formula, symmetry, functional, result, measured
rhombohedral Cd₄KAs₃, R3̄m, r2SCAN+rVV10, Im ε_inter at ħω = 3 eV 17; Im ε_inter at ħω = 5 eV 7.2, -
AuScSnS3, Pnma, r²SCAN, rigidity modulus 28.1 GPa; E 71.7 GPa; transverse contraction ratio 0.28; ρ 5.66 g/cm^3; bulk modulus 51.7 GPa; universal anisotropy 0.72, -
Ba2CuAlF9, P21, r²SCAN, net spin moment 0.08 Bohr magnetons per atom, -
orthorhombic SnZrCuS₄, Imma, r²SCAN, reflectivity (450 nm) 31 %; reflectivity (550 nm) 31 %; reflectivity (633 nm) 30 %; reflectivity (650 nm) 31 %, -
alpha-MnMoO4, C2/m, r2SCAN+U, AFM–PM transition temperature TN 14 K; magnetic ordering temperature in the mean-field approximation 24 K; ΘCW -6.9 K; magnon band width 3.8 meV; maximum magnon velocity 1.1 km/s; velocity of the slowest spin waves 0.37 km/s, "Néel temperature 13 K (single crystal), Curie-Weiss temperature -31 K (single crystal, Curie-Weiss fit above 30 K)"
monoclinic Ga₅Pt₂Ti₄, P2/m, r²SCAN, E_f -0.66 eV atom⁻¹, -
MgIn4Sn, C2/c, r²SCAN, real part of the dielectric function at 633 nm -40; ε″(633 nm) 21, -
monoclinic Pd₃MgP, P2₁/c, r²SCAN, Pd 4d orbital occupancy per atom 9.3; mean energy of the filled palladium 4d states measured from the Fermi level -3.21 eV; P 3p orbital occupancy per atom 3.7; mean energy of the filled phosphorus 3p states measured from the Fermi level -4.78 eV, -
trigonal Co₂Yb₃H₁₂, P3̄m1, r²SCAN, plasma frequency ωp 0.90 eV; Fermi velocity vF (rms) 0.76 ×10⁵ m/s; figure of merit ρ0λ 75.8 ×10⁻¹⁶ Ω m²; minimum plasma energy ħω_p 0.82 eV; largest intraband plasma frequency 0.93 eV; electrical resistivity times electron mean free path (ρ·λ) for transport along the best axis 67.2 ×10⁻¹⁶ Ω m², -
monoclinic Pt₈Ni₂Mn, C2/m, r²SCAN, spontaneous magnetization 0.61 T; P(EF) -15 %, -
RbAl3P6O20, C2221, r²SCAN, E_f -2.68 eV atom⁻¹, -
Mn2Zn, Cmcm, r²SCAN, Mn 3d orbital occupancy per atom 5.7; mean energy of the filled manganese 3d states measured from the Fermi level -3.36 eV; Zn 3d orbital occupancy per atom 9.9; mean energy of the filled zinc 3d states measured from the Fermi level -7.59 eV, -
triclinic WMg₂CuO₆, P1, r2SCAN+U, magnitude of the Cu spin magnetic moment with spin-orbit coupling 0.68 μB, -
rhombohedral InBi₃Na₄S₈, R3̄m, r2SCAN + SOC, valence-band spin splitting 0.00 meV; spin-splitting coefficient αVB 0.00 eV Å; spin-orbit-induced spin splitting in the conduction band 0.00 meV; CB spin-splitting coefficient α 0.00 eV Å, -
hexagonal Rh₆ScP₄, P6̄, r²SCAN, Im ε_inter at ħω = 3 eV 16; Im ε_inter at ħω = 5 eV 10, -
tetragonal Bi₂Ni₄Zr₃Sb₂, I4̄2m, r2SCAN shifted to the HSE06 gap, calculated blueshift of the absorption onset from the bandgap 0.50 eV; photon energy at which the direct absorption coefficient reaches 10 μm⁻¹ 1.64 eV; absorption coefficient at 589 nm from direct transitions 44 per μm; maximum theoretical PV efficiency for a 0.5-micrometer-thick absorber (direct absorption only) 17.5 %, -
Ca3B2S6, C2/c, r²SCAN, electron density-of-states effective mass 3.3 m0; conduction-band effective DOS at 300 K 1.5e+20 cm⁻³; ΔE to next CB 0.00 eV; valence-band hole effective mass 1.3 m0; valence band DOS mass 4.0 m0; effective density of states for holes at T = 300 K 2e+20 cm⁻³, -
triclinic ZnPd₆Mn₃, P1̄, r²SCAN, N(EF) 0.33 per eV per atom, -
TlCeBr4, C2/c, r2SCAN+U, c-axis electron effective mass 27 m0, -
triclinic RuY₆Cl₁₀, P1̄, r2SCAN+rVV10 shifted to the HSE06 gap, real part of the refractive index at 589 nm with the electric field 34° off the b axis 2.40; n at 589 nm along the indicatrix axis 42° from the crystallographic c axis 2.63; n at 589 nm along the indicatrix axis 51° from the crystallographic c axis 2.70, -
tetragonal Mg₂KRbAs₂, P4mm, r2SCAN+rVV10, electron density-of-states effective mass 0.17 m0; conduction-band effective DOS at 300 K 1.8e+18 cm⁻³; ΔE to next CB 0.47 eV; valence-band hole effective mass 0.81 m0; valence band DOS mass 2.4 m0; effective density of states for holes at T = 300 K 9.5e+19 cm⁻³, -
monoclinic Ag₃Ce₂NaS₆, C2/m, r²SCAN, effective mass of electrons along the crystallographic b axis 18 m0, -
orthorhombic V₃TaC₂, Imma, r²SCAN, bare intraband plasma frequency ħω_p 3.87 eV; lowest unscreened intraband plasma energy over electric-field directions 3.65 eV; lowest volume plasmon energy Ep 22.32 eV; solar-weighted absorptance of an optically thick sample 43 %; visible light transmittance of a 10 nm film 22 %; spectral extent of optical hyperbolicity 0.00 eV, -
La3SbAs2, Immm, r2SCAN+rVV10, bandgap calculated with spin–orbit coupling (SOC) 0.00 eV, -
AgInGaSn, Pmm2, r²SCAN, real part of the dielectric function at 633 nm -35; ε″(633 nm) 23, -
orthorhombic ZnCu₂Mg₂, Immm, r²SCAN, real part of the dielectric function at 633 nm -16; ε″(633 nm) 9.6, -
orthorhombic Cr₂CaO₄, Pnma, r2SCAN+U shifted to the HSE06 gap, long-wavelength limit of the optical refractive index n∞ 2.10; ion-clamped dielectric constant 4.42; RI at 589 nm 2.15; birefringence in the long-wavelength limit 0.051; birefringence value (Δn) at λ = 589 nm 0.054; Abbe number 33, -
tetragonal Ti₂Y₂O₅Se₂, I4/mmm, r²SCAN, EFG Vzz (Se) 3.52 ×10²¹ V/m²; asymmetry parameter of the electric field gradient at Se 0.00, -
rhombohedral IrNi₂CoSc₄, R3̄m, r²SCAN, N(EF) with SOC 0.47 per eV per atom; atomisation energy per atom including spin-orbit effects 5.12 eV atom⁻¹, -
cubic In₄BaF₁₂, Im3̄m, r²SCAN, real part of the dielectric function at 633 nm -0.64; ε″(633 nm) 0.15, -
tetragonal Co₄Eu₂GeSi₃, P4mm, HSE, calculated E_gap 0.00 eV, -
orthorhombic Tl₄TeSe₂, Cmcm, r2SCAN+rVV10, dNN(Tl–Se) 2.70 Å; dNN(Tl–Te) 2.92 Å, -